Simulation summary

compound  space group  system  theory  remark  result
TaMo$_{2}$N (tantalum molybdenum nitride)  C2/m  on the lattice of TaV2N  DFT (r2SCAN)  -  lowest zone-center optical phonon frequency (negative if imaginary) 160.8 cm^-1
NaSr2O6I  R-3  -  r2SCAN+D4  -  lowest zone-center optical phonon frequency (negative if imaginary) 37.83 cm^-1; direction-averaged optical dielectric constant 3.191; zero-frequency electronic refractive index (directional average) 1.786; birefringence (n$_{e}$ − n$_{o}$) -0.004
TaC  P-62m  on the lattice of TaN  DFT-PBEsol  -  lowest zone-center optical phonon frequency (negative if imaginary) 83.45 cm^-1
LuRhPtAu  Pmmm  -  DFT (r2SCAN)  -  lowest zone-center optical phonon frequency (negative if imaginary) 94.64 cm^-1
Y$_{2}$Fe$_{2}$CSi$_{2}$  C2/m  at 3 GPa  PET-OMat-S (machine-learned potential)  -  lowest zone-center optical phonon frequency (negative if imaginary) 151.9 cm^-1
SnSeTe  P6$_{3}$mc  -  r2SCAN+rVV10  -  lowest zone-center optical phonon frequency (negative if imaginary) 19.49 cm^-1
InGa$_{3}$Al$_{2}$As$_{6}$ (indium gallium aluminum arsenide)  P3m1  -  DFT (r2SCAN)  -  lowest zone-center optical phonon frequency (negative if imaginary) 36.28 cm^-1; κ$_{l}$,avg (300 K) 22.12 W/m-K; lattice thermal conductivity perpendicular to the c axis at 300 K 26.94 W/m-K; κ$_{l}$,avg (300 K, no isotope scattering) 22.40 W/m-K
Ga$_{5}$N$_{2}$As$_{3}$  R3m  at 3 GPa  DFT (r2SCAN)  -  lowest zone-center optical phonon frequency (negative if imaginary) 47.52 cm^-1
MgCd$_{2}$ZnSe$_{4}$ (magnesium cadmium zinc selenide)  R3m  -  HSE03  -  lowest zone-center optical phonon frequency (negative if imaginary) 30.57 cm^-1
W2RuNi  Pmm2  -  hybrid DFT (HSE06)  -  lowest zone-center optical phonon frequency (negative if imaginary) 43.45 cm^-1
orthorhombic perovskite SZO  Pnma  -  DFT (r2SCAN)  -  lowest zone-center optical phonon frequency (negative if imaginary) 95.34 cm^-1; direction-averaged optical dielectric constant 4.246; zero-frequency electronic refractive index (directional average) 2.061
K$_{2}$HfF$_{4}$BrCl  Cm  at 3 GPa  DFT-PBEsol  -  lowest zone-center optical phonon frequency (negative if imaginary) 32.42 cm^-1; direction-averaged optical dielectric constant 2.699; zero-frequency electronic refractive index (directional average) 1.643
Si$_{2}$Br  R$\bar{3}$m  -  r2SCAN+rVV10  -  lowest zone-center optical phonon frequency (negative if imaginary) 46.65 cm^-1; κ$_{l}$,avg (300 K) 13.92 W/m-K; lattice thermal conductivity perpendicular to the c axis at 300 K 20.31 W/m-K; κ$_{l}$,avg (300 K, no isotope scattering) 14.47 W/m-K
Zr3Ni  P4/mmm  -  MACE-MPA-0 (machine-learned potential)  -  lowest zone-center optical phonon frequency (negative if imaginary) 89.84 cm^-1
sulfur mononitride  P2$_{1}$/c  at 1.5 GPa  rVV10  doubtful: a label or description may not fit the structure that was computed  lowest zone-center optical phonon frequency (negative if imaginary) 105.6 cm^-1
W4Nb7Mo  I4/mmm  -  SevenNet-l3i5 (machine-learned potential)  -  lowest zone-center optical phonon frequency (negative if imaginary) 69.75 cm^-1